{"formula": "KBa4F10", "sg": "I4/m", "xc": "r2SCAN", "magnetic polarization J [T]": 0.039, "spin polarization P at the Fermi energy [%]": -99}
{"formula": "Fe6O7F5", "sg": "C2", "xc": "r2SCAN", "Curie–Weiss temperature [K]": -1140}
{"formula": "LaAsTe", "sg": "P4/nmm", "xc": "r2SCAN+rVV10", "absolute value of eQV_zz/h at the arsenic nucleus [MHz]": 263, "frequency of the uppermost As NQR line [MHz]": 131, "EFG V_zz (Te) [×10²¹ V/m²]": 8.99, "quadrupole asymmetry parameter for tellurium": 0.00}
{"formula": "ditantalum pentoxide", "sg": "Cm", "xc": "r2SCAN", "elastic constant C46 [GPa]": 6.8}
{"formula": "HfNiCu", "sg": "I4mm", "xc": "r2SCAN", "Hf 5d PDOS at E_F (states/eV/Hf atom)": 0.46, "Ni 3d PDOS at E_F (states/eV/Ni atom)": 0.29, "Cu 3d PDOS at E_F (states/eV/Cu atom)": 0.037}
{"formula": "LiCaCoH6", "sg": "F-43m", "xc": "r2SCAN", "cell volume per atom [Å³ per atom]": 8.5}
{"formula": "Ti5TaRu4", "sg": "P4/mmm", "case": "99Ru Mössbauer parameters", "xc": "r2SCAN", "⟨δ⟩ relative to Ru metal [mm/s]": 0.04}
{"formula": "CaPb2O2Cl2", "sg": "C2/m", "xc": "r2SCAN+rVV10", "electron effective mass [m_e]": 0.53}
{"formula": "SrGeI4", "sg": "C2/m", "xc": "r2SCAN+rVV10 shifted to the HSE06 gap", "refractive index nearly perpendicular to (100) at a wavelength of 589 nm": 2.39, "refractive index at 589 nm at 7° to the c axis": 2.43, "refractive index along the b axis at 589 nm": 2.51}
{"formula": "Ba6Te3Se2S", "sg": "C2/m", "xc": "r2SCAN+rVV10", "electron effective mass [m_e]": 0.41}
{"formula": "sarcopside-type magnesium orthophosphate", "xc": "r2SCAN shifted to the HSE06 gap", "threshold energy for direct absorption of 1 per micrometer [eV]": 7.72, "computed offset of the absorption onset above the band gap [eV]": 0.67, "threshold energy for direct absorption of 10 per micrometer [eV]": 8.63, "absorption coefficient at 589 nm from direct transitions [per μm]": 0.00, "ideal solar cell efficiency for a 0.5 μm thick absorber with direct absorption only [%]": 0.0}
{"formula": "C5H8IN3", "sg": "P2_1/c", "xc": "r2SCAN+rVV10", "VB1–VB2 splitting [eV]": 0.00}